Compound & Symmetry & System & Method & Remark & Result \\
\hline
AlTiN2 & R-3m & - & r2SCAN+rVV10 & - & atomic volume 8.9 Å³ per atom \\
Ag4HgP12 & P2_1/c & - & r2SCAN & - & shear elastic modulus 27 GPa; Young's modulus of elasticity 71 GPa \\
LiYCd2Te4 & P3m1 & bands: hse06, direction: fastest, kelvin: 300, field: 100, length: 50, deformation: 0.5 & ensemble Monte Carlo (on r2SCAN's valleys corrected by HSE06, with an input set by hand) & with an input chosen by hand & drift velocity of electrons in an electric field of 100 kV/cm 0.63 10⁷ cm/s; average carrier energy for electrons under a 100 kV/cm applied field 0.129 eV; average electron velocity over the first 50 nm at 100 kV/cm 0.58 10⁷ cm/s; MC-simulated electron mobility μ_n along the applied field 65 cm² V⁻¹ s⁻¹ \\
V3CoBe3B2 & P-62m & - & linear response in PBEsol & - & λ_ep 0.55 \\